DFT results

Q: What does r²SCAN+rVV10 give for PbBr in I4/mmm?
A: The net moment is 0.00 μB/atom.

Q: What does PBEsol give for Cl/NC-functionalized Si(111) (Cl:NC = 2:1, ε = +2%)?
A: The grafting energy is -0.528 eV per site.

Q: What does r²SCAN give for WS2:As (N_As = 10^19.5 cm⁻³, T_growth = 1100 °C, anion share = 0.85) (remark: in holes, at the solubility limit)?
A: The log10 of the doping limit per cm³ is 16.41.

Task: estimate the r²SCAN+rVV10 result for the (001) surface of Ga4Pt2Ir2Cs in P4/mmm (same facet, different termination).
Answer: surface energy 0.68 J/m2